Calculated properties

We ran PBEsol on rhombohedral magnesium hafnium fluoride (MgHfF6) in R-3, no. 148 (remark: without LO-TO splitting) and found that its maximum zone-center phonon frequency (no LO-TO splitting) is 655 cm^-1.